Calculations on cyclo[CH(SiI)CHCHCHCH] adsorbed on Ni/Si-terminated NiSi(111) with rev-vdW-DF2 yield a q$_{Bader}$(ads) of -1.74 e, an adsorbate-induced work function change, one adsorbate per 1.16 nm² of -0.30 eV and a maximum harmonic vibrational wavenumber of the adsorbate of 3007 cm-1.
With rev-vdW-DF2, we obtain for CoH on Co/Si-terminated CoSi(100) a q$_{Bader}$(ads) of -0.39 e, an adsorbate-induced work function change, one adsorbate per 1.17 nm² of -0.05 eV and a maximum harmonic vibrational wavenumber of the adsorbate of 1362 cm-1.
With r²SCAN+rVV10, we obtain for butane adsorbed on α-cristobalite SiO2(101) with 4.9 single silanols per nm² (associative (non-dissociative) adsorption at 0.61 nm⁻²) a total Bader charge summed over the adsorbate atoms, net of nuclear charge of 0.01 e and a shift in the local vacuum level above the surface upon adsorption of -0.08 eV.
Calculations on AlMe2Cl adsorbed on bare Si(111), with adatoms and rest atoms (2×2) (associative (non-dissociative) adsorption at 0.65 nm⁻²) with r²SCAN+rVV10 (remark: partly dissociated, with a bond stretched by over 18%; at best metastable, as a reacted form is lower in r2SCAN+rVV10) yield a total Bader charge summed over the adsorbate atoms, net of nuclear charge of -0.06 e and a shift in the local vacuum level above the surface upon adsorption of 0.02 eV.
With r²SCAN+rVV10, we obtain for MoCl5 adsorbed on bare Mo(110) (coverage 0.89 per nm², intact) (remark: at best metastable, as a reacted form is lower in r2SCAN+rVV10) a total Bader charge summed over the adsorbate atoms, net of nuclear charge of -1.80 e, a ΔWF on adsorption of 0.80 eV and a size of the Hirshfeld-partitioned spin moment on the adsorbed species of 0.75 Bohr magnetons.
With rev-vdW-DF2, we obtain for Ru(tmm)(CO) adsorbed on Ru(0001) (tmm: trimethylenemethane) a q$_{Bader}$(ads) of -0.74 e, an adsorbate-induced work function change, one adsorbate per 1.02 nm² of -0.63 eV and a maximum harmonic vibrational wavenumber of the adsorbate of 2985 cm-1.
With rev-vdW-DF2, we obtain for Ti(cyclo[CCHCHCHCH])Cp adsorbed on N/Ti-terminated TiN(100) a q$_{Bader}$(ads) of -0.22 e, an adsorbate-induced work function change, one adsorbate per 1.34 nm² of -0.03 eV and a maximum harmonic vibrational wavenumber of the adsorbate of 3166 cm-1.
With r²SCAN+rVV10, we obtain for atomic F adsorbed on Ir(111), with a quarter layer of O in fcc hollows (2×2) (θ = 0.98 nm⁻²) a total Bader charge summed over the adsorbate atoms, net of nuclear charge of -0.58 e, a ΔWF on adsorption of 0.37 eV and a size of the Hirshfeld-partitioned spin moment on the adsorbed species of 0.00 Bohr magnetons.
With rev-vdW-DF2, we obtain for N(CH3)2 adsorbed on Al/Ni-terminated NiAl(110) a q$_{Bader}$(ads) of -0.86 e, an adsorbate-induced work function change, one adsorbate per 0.94 nm² of -0.64 eV and a maximum harmonic vibrational wavenumber of the adsorbate of 2958 cm-1.
With rev-vdW-DF2, we obtain for SiH$_3$SiH$_2$/δ-Ni$_2$Si(100) (Ni-terminated, axes b < a < c) (remark: a bond is so stretched that an adsorbate may be little more than its pieces) a q$_{Bader}$(ads) of 0.40 e, an adsorbate-induced work function change, one adsorbate per 1.05 nm² of -0.06 eV and a maximum harmonic vibrational wavenumber of the adsorbate of 2125 cm-1.
With r²SCAN+rVV10, we obtain for Ga(tBu)3 adsorbed on bare Cu(111) (associative (non-dissociative) adsorption at 0.67 nm⁻²) a total Bader charge summed over the adsorbate atoms, net of nuclear charge of -0.08 e and a ΔWF on adsorption of -0.46 eV.
With r²SCAN+rVV10, we obtain for trimethylindium on a clean titanium (0001) surface (associative (non-dissociative) adsorption at 0.84 nm⁻²) (remark: partly dissociated, with a bond stretched by over 18%; may include a change of the slab's magnetic state; the slab's magnetism is unchecked; the slab's magnetism is probably much exaggerated; at best metastable, as a reacted form is lower in r2SCAN+rVV10; some Bader basins are ill defined) a total Bader charge summed over the adsorbate atoms, net of nuclear charge of -1.20 e.